[GGA-PBEsol] MnAu4Ag (P4/mmm), (101) surface, 9.4 Å film (remark: not the ground state): specific surface energy = 1.4 J/m^2
[TM] ErFe2B2 (#139), (100) slab, 3.6 Å film (remark: doubtful: it includes the strain energy of another functional's geometry): specific surface energy = 2.4 J/m^2
[GGA-PBEsol] HfGeO4 (#113), (100) slab, 11.6 Å film: specific surface energy = 1.1 J/m^2
[HISS+SOC] Ti2Pt2Pd (#127), (100) slab, 14.6 Å film (remark: doubtful: it includes the strain energy of another functional's geometry): specific surface energy = 2.5 J/m^2
[GGA-PBEsol] ScTiNi (Pnma), (001) surface, 7.3 Å film: specific surface energy = 2.0 J/m^2
[GGA-PBEsol] ordered Ta1.5Nb0.5Mn (#123), (101) slab, 11.7 Å film: specific surface energy = 3.2 J/m^2
[GGA-PBEsol] Zr3NiCu2Al3 (#189), (10-10) slab, 16.9 Å film: specific surface energy = 2.2 J/m^2
[GAM] BaZnO2 (#33), (100) slab, 6.3 Å film (remark: doubtful: it includes the strain energy of another functional's geometry): specific surface energy = 0.3 J/m^2